DFT results

When Ge on Zr's site next to Sc on Zr's site in monoclinic ZrO2 (P21/c) (charge 0, spin 1/2, about C1 symmetry, nucleus: Zr with 7 O at 2.04 to 2.29 Å, 6.73 Å from the atom with the most spin) is calculated with DFT-HSE06 (remark: a lower, rearranged state exists), the ⁹¹Zr nuclear quadrupole coupling constant (NQCC) is -24.6 MHz, the EFG asymmetry (Vxx − Vyy)/Vzz is 0.11 and the spin density integrated over the atom's Voronoi cell is 0.000 electrons.
We ran PBEsol on HSE06 geometries on yttrium replacing hafnium complexed with a hydrogen interstitial defect (Y_Hf–H_i) in ordered Hf0.5Zr0.5O2 (Pc) (polar orthorhombic phase, Hf and Zr in alternate (001) planes, charge +1, spin 1/2, about C1 symmetry, nucleus: Zr with 7 O at 2.09 to 2.27 Å, 2.11 Å from the atom with the most spin) and found that its ⁹¹Zr nuclear quadrupole coupling constant (NQCC) is -20.8 MHz and its spin density integrated over the atom's Voronoi cell is -0.008 electrons.
We ran DD-PBE0 on HSE06 geometries on lanthanum replacing zirconium (La_Zr) in zircon (ZrSiO4) (charge +1, spin 1, about C1 symmetry, nucleus: Zr with 8 O at 2.05 to 2.31 Å, 2.11 Å from the atom with the most spin) (remark: the defect's images may have set the spin's place) and found that its ⁹¹Zr nuclear quadrupole coupling constant (NQCC) is -26.3 MHz and its spin density integrated over the atom's Voronoi cell is -0.014 electrons.
When magnesium replacing aluminum complexed with zirconium replacing aluminum (Mg_Al–Zr_Al) in alpha-alumina (charge +1, spin 1/2, about C1 symmetry, nucleus: Zr with 6 O at 1.98 to 2.18 Å, part of the defect, 4.33 Å from the atom with the most spin) is calculated with PBEsol on HSE06 geometries, the ⁹¹Zr nuclear quadrupole coupling constant (NQCC) is -36.0 MHz and the spin density integrated over the atom's Voronoi cell is 0.000 electrons.
We ran PBEsol on HSE06 geometries on sulfur replacing nitrogen complexed with zirconium replacing aluminum (S_N–Zr_Al) in wurtzite aluminum nitride (charge -1, spin 1/2, about C1 symmetry, nucleus: Zr with 4 N at 2.13 to 2.50 Å and 1 S at 2.42 Å, part of the defect and with the most spin) (remark: not checked against measurements; the ground state is unsure) and found that its ⁹¹Zr nuclear quadrupole coupling constant (NQCC) is 4.81 MHz.